DFT results

Formula	Space group	Case	Method	Remark	Result
HfZrS2Te2	Pm	sheet, 2 layers	DFT (LDA)	-	density of states within about 0.2 eV of the Fermi level 0.207 states/eV per atom
YCuAs2	P4/nmm	-	DFT-PBEsol	-	density of states within about 0.2 eV of the Fermi level 0.254 states/eV per atom
Cr2NCl	P3m1	(11-20) surface, 9.4 Å film	DFT-PBEsol	doubtful	density of states within about 0.2 eV of the Fermi level 0.742 states/eV per atom
Cu3AgPt	R3m, No. 160	-	SevenNet-0 (machine-learned potential)	-	energy of formation 0.03 eV/atom
IrRhCo2	Pmm2, No. 25	-	DFT-PBE	-	mean distance from Rh to its 12 nearest neighbours 2.622 Å
Ge2BiSb3Te8	Cm, No. 8	2D sheet, layer count 2	rev-vdW-DF2	-	mean distance to the nearest neighbour 2.982 Å; height between the outermost atoms 25.10 Å; mean spacing of the layers 13.93 Å
Ti3CN2	Immm, No. 71	-	DFT-PBEsol	-	volume 9.5 Å³/atom
PtVTi2	Fm-3m, No. 225	Ag substitutional on Pt (Ag_Pt), 1 out of 8	PET-OMat-S (machine-learned potential)	-	substitution energy 2.77 eV
Nb4Ta2N3	C2/m, No. 12	-	DFT-PBE	-	volume 13.5 Å³/atom
YTaO4	P2/c	(010) surface, 16.1 Å film	DFT-PBEsol	-	electron affinity 3.28 eV
InGaSb2	P3m1	(11-20) surface, 4.5 Å film	DFT-PBEsol	-	mean distance to the nearest neighbour 2.649 Å; distance between the film's outermost nuclei 3.027 Å; shortest distance between two atoms 2.605 Å
SrGaAl2As	P3m1	(11-20) surface, 8.5 Å film	DFT-PBEsol	doubtful: the gap is so narrow that the bands may be crossed or inverted	calculated smallest direct gap 0.118 eV
VScSi2S2	P4mm, No. 99	In substitutional on Si (In_Si), 1 out of 8	DFT-PBEsol	-	density of states within about 0.4 eV of the Fermi level 0.471 states/eV per atom; spin polarisation near the Fermi level 12.04 %; largest spin moment on one atom 0.382 μB
TaS2	-	Cl substitutional on S (ClS) in a sheet, 1 out of 24	DFT-PBE	-	work function 5.27 eV
NaH (001) surface	Fm-3m, No. 225	thickness t = 7.2 Å	DFT-PBEsol	-	surface energy 0.24 J/m2
Cd2HgMgTe4	I-4, No. 82	-	DFT (LDA)	-	hole mass (harmonic mean over directions) 0.160 m_e; shear modulus (Hill average) 12.75 GPa; Young's modulus (Hill average) 35.01 GPa; highest zone-centre vibration of the computed cell 258.6 cm⁻¹; energy of mixing from MgCdTe2 and HgCdTe2 in the I-42d structure 3.292 meV/atom; Poisson's ratio (Hill average) 0.373